Compound; Case; Functional; Remark; Change in the electron barrier on polarization switching (pointing away from the electrode minus toward it) [eV]
a shorted capacitor of wurtzite Al0.67Sc0.33N (0001) between Pt(111) electrodes; 8 cation planes thick, ordered alloy with zigzag chains of the rarer cation, fcc Pt strained to fit the film, abrupt single-domain model, with Si in place of all the outermost cations at its top interface, at the bottom electrode; PBEsol with a finer k-mesh on r2SCAN+rVV10 geometries; "the same calculation in r2SCAN+rVV10 missed its lab check; an electrode reconstructed; includes any change in the interface's bonding"; -0.37